{"compound": "MgS", "space_group": "P42/mnm", "system": "+2% biaxial strain in the (110) plane", "method": "DFT (PBEsol)", "E_strained − E_unstrained [meV atom⁻¹]": 5.240, "mean in-plane stress σ∥ (positive = tensile) [GPa]": 1.776}
{"compound": "ZrNi2Ag3", "space_group": "P6/mmm, #191", "system": "on the lattice of ZrNi2Zn3", "method": "DFT (PBEsol)", "net spin moment [μB/atom]": 0.0}
{"compound": "TiSiC2", "space_group": "P-4m2", "method": "r2SCAN meta-GGA", "CBM effective mass [m_0]": 0.52}
{"compound": "Mo3S3SeTe2", "space_group": "Cm, #8", "method": "HSE06+D3(BJ)", "remark": "doubtful: it includes the strain energy of another functional's geometry", "formation energy per atom [eV/atom]": -0.7}